NpPd2Ge2 (I4/mmm): theory against experiment

### Lattice constant c
| source | value | notes |
|---|---|---|
| lab | 10.11 Å | ThCr2Si2 type, X-ray powder diffraction |
| DFT-PBEsol | 10.47 Å | calculated |

### Lattice constant a
| source | value | notes |
|---|---|---|
| lab | 4.252 Å | ThCr2Si2 type, X-ray powder diffraction |
| DFT-PBEsol | 4.113 Å | calculated |